Simulation summary

Q: What does DFT-PBEsol give for the hafnium indium sulfide Hf2InS in R3m (lattice fixed to that of Ti2InS)?
A: The ρ_ab (phonon-limited, 300 K) is 20.41 μΩ·cm, the ρ_ph(300 K) along c is 66.78 μΩ·cm, the electron-phonon coupling constant λ is 0.388 and the electron mean free path (EMFP) at 300 K is 5.939 nm.

Task: estimate the DFT-PBEsol result for Ge2BiInSe5 in Cm.
Answer: average In-site bond length (6 nearest neighbors) 2.788 Å

Task: estimate the rVV10 result for YBi3Se4F4 in P3m1.
Answer: hole effective mass (harmonic mean over directions) 1.312 m0, isotropic shear modulus μ (Hill approximation) 15.30 GPa, isotropic Young's modulus in the Voigt–Reuss–Hill (VRH) scheme 39.04 GPa, elastic stiffness constant C11 96.23 GPa, elastic stiffness constant C12 37.84 GPa and elastic stiffness constant C13 19.14 GPa

Q: What does DFT (LDA) give for LiAgTe in P-6m2?
A: The electronic DOS in a window of about ±0.2 eV centered on the Fermi energy is 0.081 states/eV per atom, the elastic stiffness constant C11 is 70.33 GPa, the elastic stiffness constant C12 is 114.1 GPa, the elastic stiffness constant C13 is 3.78 GPa, the elastic stiffness constant C33 is 42.13 GPa and the elastic stiffness constant C44 is -8.13 GPa.

Task: estimate the DFT-r2SCAN result for In6N2P2SbAs in P1.
Answer: lowest Γ-point phonon frequency excluding acoustic modes (imaginary reported as negative) 49.94 1/cm

Task: estimate the DFT-HSE06 result for In3GaAs3P in R3m.
Answer: computed VBM–CBM gap 0.41 eV

Q: What does DFT-PBEsol give for Ge4S2SeTe in R3m (remark: doubtful: the cell's symmetry or starting geometry may have kept it from a lower structure)?
A: The density is 5.492 g/cc, the mean distance to the closest neighbouring atom is 2.742 Å, the cell length a is 3.922 Å, the unit cell dimension c is 38.22 Å and the average Ge-site bond length (6 nearest neighbors) is 2.771 Å.

Task: estimate the DFT-PBEsol result for the rubidium potassium sodium bromide RbK2NaBr4 in P2/m (+1.5% equibiaxial strain in (001)).
Answer: volume per atom 34.7 Å³/atom